Simulation summary

CuAu(101) on top of HfSiO4(101) was studied in r2SCAN+rVV10 with HSE06 band edges, where its electron barrier equals 4.13 eV.
Within r2SCAN+rVV10, cubic GaP(110) grown on orthorhombic SnS(100) is found to have a work of separation of 0.45 J/m², a shortest distance across of 2.31 Å and an interface dipole of 1.19 eV.
C49-TiSi2 on AlGaSb2(001) was studied in r2SCAN with HSE06 band edges (remark: this method failed a lab check: a barrier's change between two contacts on one III–V crystal; this method failed a lab check: a barrier's change between two nitrides or other such compounds on Si or Ge), where its electron barrier equals 0.45 eV and its hole barrier equals 0.40 eV.
Im-3m Fe(110) on P6222 NbSi2(0001) was studied in r2SCAN+rVV10, where its work of separation equals 4.77 J/m², its shortest distance across equals 2.38 Å and its contact potential equals 0.81 eV.
Within DFT-HSE06, O_i at the NiGe(212)/Ge(001) interface (1.55 × 10¹⁴ atoms per square centimeter) (remark: another sort of site lies lower; an idealized interface; the same calculation in r2SCAN failed its lab check) is found to have an electron barrier of 0.59 eV and a hole barrier of 0.15 eV.
AgMg(110) on top of polar orthorhombic hafnia-structured ZrO2(110) was studied in r2SCAN+rVV10, where its spacing equals 2.19 Å.
Within r2SCAN+rVV10, Au(111) on top of W2C(101) is found to have a work of separation of 2.93 J/m², a work of adhesion (at most twice the metal's surface energy) of 2.45 J/m², a contact angle of 0 degrees and a spacing of 1.96 Å.
Within r2SCAN+rVV10, rhombohedral NaLuS2(10-14) grown on β-In2S3(001) is found to have a work of separation of 0.96 J/m², a shortest distance across of 2.61 Å and an interface dipole of -0.88 eV.